Calculations on an In substitutional on Sn (next to 2 S and 4 Se) in Sn3GeS3Se5 (space group Pm, no. 6) (1 out of 6) with HSE06+D3(BJ) yield a calculated widest gap near the Fermi level of 0.843 eV and a calculated gap between filled and empty levels of 0.000 eV.
Calculations on a Pd substitutional on Sc in thortveitite (Sc2Si2O7) (space group C2/m, no. 12) (dopant: Pd, 10%) with r2SCAN+rVV10 yield a net spin moment of the cell of 1 μB and a largest spin moment on one atom of 0.645 μB.
Calculations on the (101) surface of Mg4IrCu (space group P4/mmm) (9.1 Å film) with vdW-DF (remark: doubtful: it includes the strain energy of another functional's geometry) yield a surface energy of 1.24 J/m².
Calculations on a neutral Al monovacancy (6-fold site) in Sr3Al11 intermetallic (space group Immm, no. 71) (supercell of 42 atoms, under aluminum-rich conditions) with PET-MAD-S 1.6 (machine-learned potential) yield a formation energy of 0.90 eV.
With r²SCAN, we obtain for TaTiNi10 (space group C2/m) a mean distance from Ta to its 12 nearest neighbours of 2.534 Å and a mean distance from Ti to its 12 nearest neighbours of 2.524 Å.
With SevenNet-l3i5 (machine-learned potential), we obtain for NbRu2Fe (space group P4/mmm) a volume of 14.5 Å³ per atom.
With HSE06, we obtain for a (10-11) slab of mu-Ta6Ni7 (8.2 Å thick film) a work function of 4.30 eV.
Calculations on an In substitutional on Al (14-fold site) in Fe4Al3Si (iron aluminum silicide) (space group P4/mmm, no. 123) (1 out of 12) with PBEsol+DMFT yield a largest lasting moment of a d shell in the paramagnet of 0.632 μB and a largest instantaneous moment of a d shell of 1.740 μB.
Calculations on a neutral P antisite on the Al site (next to 4 Sb) in In3Al2P3Sb2 (space group Cm, no. 8) (calculated in a cell of 30 atoms) with r²SCAN yield a calculated gap between filled and empty levels of 0.106 eV.
With r²SCAN, we obtain for a neutral C monovacancy (site 3 of 5) in Si6C5Ge (space group Pm, no. 6) (calculated in a cell of 24 atoms) a mean outward shift of the defect site's first shell of neighbours of -0.047 Å and a largest shift of a host atom of 0.305 Å.
With vdW-DF2, we obtain for a (11-20) slab of In3AlN3P (space group P3m1, no. 156) (8.9 Å thick film) (remark: doubtful: it includes the strain energy of another functional's geometry) a surface energy of 0.39 J/m².
With vdW-DF3-opt2, we obtain for Zr6Ru5Pd intermetallic (space group Immm, no. 71) a density of states within about 0.4 eV of the Fermi level of 0.600 states/eV per atom.
Calculations on a (001) slab of Pt4Sn intermetallic (space group Imma, no. 74) (14.7 Å thick film) with r2SCAN+SOC yield a calculated band gap of 0.00 eV.
Calculations on RuPt (space group R-3m) with r²SCAN yield a lattice constant a of 2.733 Å and a lattice constant c of 13.37 Å.
With r2SCAN+SOC, we obtain for a (001) slab of Zr3NbN3 (zirconium niobium nitride) (space group Cmcm, no. 63) (6.9 Å thick film) (remark: doubtful: it includes the strain energy of another functional's geometry) a surface energy of 1.70 J/m².
Calculations on a Zn substitutional on Sn (site 4 of 4) in Pd3Au4AgSn8 intermetallic (space group P-3m1, no. 164) (1 out of 24) with r²SCAN yield a density of states within about 0.4 eV of the Fermi level of 0.358 states/eV per atom.